DFT results

formula	space group	method	energy cost of the most favourable interchange of two atoms of different species [eV]
Dy4RuTe	#62	r2SCAN	1.83
Al2C3Ti5	#166	r2SCAN	3.06